First-principles data

Crystal & Space group & Case & Functional & Remark & Top optical phonon [cm⁻¹] & observed \\
\hline
orthorhombic Hf$_{2}$GeO$_{6}$ & Immm, No. 71 & - & r2SCAN & without LO-TO splitting & 694 & - \\
zinc-blende AlP & F-43m & - & PBEsol & without LO-TO splitting & 436 & zone-centre TO phonon = 54.5 meV (zincblende) \\
In4P2AsSb & Amm2 & - & PBE & without LO-TO splitting & 283 & - \\
cubic LiAgS (lithium silver sulfide) & F$\bar{4}$3m, No. 216 & - & PBEsol & without LO-TO splitting & 277 & - \\
HfZrNbGeO8 & I-4 & - & MACE-MPA-0 (machine-learned potential) & without LO-TO splitting & 667 & - \\
hexagonal Hf$_{6}$AlSiC$_{4}$ & P$\bar{6}$m2, No. 187 & - & PET-MAD-S 1.6 (machine-learned potential) & without LO-TO splitting & 611 & - \\
cubic ordered Sn$_{0.5}$Ge$_{0.5}$ & F$\bar{4}$3m, No. 216 & - & PBE & without LO-TO splitting & 216 & - \\
cubic intermetallic Li$_{3}$Ag & Fm$\bar{3}$m, No. 225 & +1.6% biaxial strain parallel to (001) & r2SCAN & without LO-TO splitting & 362 & - \\